Computed values

r2SCAN+rVV10 gives C7H8BiBr3Te [P21/c] a number of 5s electrons per tellurium atom in filled states of 1.7, a mean energy of the filled tellurium 5s states measured from the valence band edge of -10.44 eV, a number of 5p electrons per tellurium atom in filled states of 3.6, a number of 4p electrons per bromine atom in filled states of 5.4 and a mean energy of the filled bromine 4p states measured from the valence band edge of -1.72 eV.
DFT (r2SCAN) gives Yb5Ir3 [P4/ncc] a D(EF) with spin-orbit interaction of 3.56 per eV per atom.
DFT (r2SCAN) predicts that YSc2Ag2 [Cmcm] has a lightness (L*) of 74, an a* of 2, a color parameter b* of 3 and a CIELAB chroma C* of 3.
DFT (r2SCAN) predicts that Cu3Ga [P63/mmc] has an electric field gradient (EFG) Vzz at copper nuclei of -1.20 ×10²¹ V/m², an EFG asymmetry parameter η at the Cu site of 0.74, a magnitude of CQ(Cu) of 6.40 MHz, a highest zero-field quadrupole resonance frequency of the Cu nuclei of 3.48 MHz, an electric field gradient (EFG) Vzz at gallium nuclei of -0.44 ×10²¹ V/m² and an EFG asymmetry parameter η at the Ga site of 0.00.
DFT (r2SCAN) predicts that KCoTiS3 [P21/m] has a computed band-gap energy of 0.37 eV.
r2SCAN+rVV10 gives VN3S2Br2 [P-1] a number of 3d electrons per vanadium atom in filled states of 3.3, a mean energy of the filled vanadium 3d states measured from the valence band edge of -3.04 eV, a number of 2p electrons per nitrogen atom in filled states of 3.7, a mean energy of the filled nitrogen 2p states measured from the valence band edge of -4.31 eV, a number of 3p electrons per sulfur atom in filled states of 2.8 and a mean energy of the filled sulfur 3p states measured from the valence band edge of -4.93 eV.
r2SCAN shifted to the HSE06 gap predicts that AmCmV2O8 [I-4m2] has an energy at which direct absorption first reaches 1 per micrometre of 3.13 eV, a computed onset energy in excess of the band gap Eg of 0.00 eV, an energy at which direct absorption first reaches 10 per micrometre of 4.58 eV, an optical absorption coefficient for vertical transitions at a wavelength of 589 nm of 0.00 per μm and an ideal solar cell efficiency η (thickness L = 0.5 μm, direct absorption) of 1.3 %.
DFT (r2SCAN) gives MgPuN2 [C2/m] a formation energy of -1.25 eV per atom.
r2SCAN+U gives double perovskite Sr2NiTeO6 [C2/m] a density of states effective mass for electrons of 0.41 m_e, an electron effective density of states (Nc) at 300 K of 6.5e+18 cm^-3, a separation between the lowest conduction band and the next one of the same spin of 0.61 eV, a mh* of 1.8 m_e, a m*_DOS,h of 3.2 m_e and a VB effective density of states at 300 K of 1.4e+20 cm^-3.
DFT (r2SCAN) predicts that CaPd4P3 [P4/mmm] has a formation energy of -0.74 eV per atom.
DFT (r2SCAN) gives NbW3Mo6 [P21/m] an electric field gradient (EFG) Vzz at niobium nuclei of 0.85 ×10²¹ V/m², an EFG asymmetry parameter η at the Nb site of 0.10, a magnitude of CQ(Nb) of 6.56 MHz and a highest zero-field quadrupole resonance frequency of the Nb nuclei of 1.09 MHz.
DFT (r2SCAN) gives TiRhPtGa [I-4m2] an average interband contribution to Im(ε) in the 800–2500 nm range of 30.
DFT (r2SCAN) gives ScTiFe4 [F-43m] a 450 nm reflectance of 53 %, a 550 nm reflectance of 60 %, a 633 nm reflectance of 64 % and a 650 nm reflectance of 63 %.
When MnSi2 (tetragonal) is measured, the density is 5.24 g/cm³. DFT (r2SCAN) predicts that manganese disilicide [I4/mmm] has a G of 140 GPa, a modulus of elasticity in tension of 331 GPa, a Poisson's coefficient ν of 0.18, a calculated density of 5.29 g/cc, a bulk modulus −V(∂P/∂V) of 172 GPa and a universal anisotropy of 0.93.
DFT (r2SCAN) gives KAu2O4 [I41/a] a formation energy of -0.58 eV per atom.
DFT (r2SCAN) gives Li2SrSnO4 [I-42m] a hole eff. mass (ab plane) of 3.2 m_e and a hole effective mass along the c axis of 5.3 m_e.